DFT results

When the reaction Si-H + H2S → Si-SH + H2 of one molecule with one Si-H bond in amorphous Si$_{36}$N$_{22}$C$_{28}$H$_{54}$ (SiCN:H, [H] = 39 at.%) (at one 1.5 Å bond picked as typical, with the attacked Si bonded to 1 H, 1 N and 2 C, and the leaving H to 1 Si, in the product) is calculated with r²SCAN+rVV10 (remark: the glass is a bond-switching model), the distance from the attacked Si to the molecule's S is 2.18 Å.